{"compound": "CsAg3F9", "space_group": "P6/mmm", "method": "r²SCAN", "enthalpy of formation [eV atom⁻¹]": -1.55}
{"compound": "TlPb2BiO4", "space_group": "P4mm", "method": "r2SCAN+rVV10", "enthalpy of formation [eV atom⁻¹]": -1.18}
{"compound": "NaTh2AgSb2O2", "space_group": "P-4m2", "method": "r²SCAN", "enthalpy of formation [eV atom⁻¹]": -1.96}
{"compound": "Cu2TiO4", "space_group": "Imma", "method": "r2SCAN+U", "enthalpy of formation [eV atom⁻¹]": -1.78}